crystal & system & method & remark & orders of magnitude by which uptake on Mo(110) is faster than on Si₃N₄ at 150 °C & orders of magnitude by which uptake on Mo(110) is faster than on Si₃N₄ at 250 °C & orders of magnitude by which uptake on Mo(110) is faster than on Si₃N₄ at 350 °C \\
\hline
bare Mo(110) versus amorphous Si₃N₄ with surface densities of 4.3 nm⁻² NH₂ and 4.3 nm⁻² NH & initial uptake of tricarbonyl(cycloheptatriene)molybdenum after the inhibitor ethanol (100 Pa; a full layer wherever it stays), precursor at 10 Pa & transition-state theory on r2SCAN+rVV10 (no better than guessing on published processes) & this method missed its lab check on sticking probabilities; first steps on ideal surfaces, not a film's selectivity; one patch of a glass that a learned potential made; the slab has a lower form; this approach missed its lab check on selectivity; uptake on Mo(110) is rough; uptake on Si3N4 is rough & -6.7 & -5.8 & -5.3 \\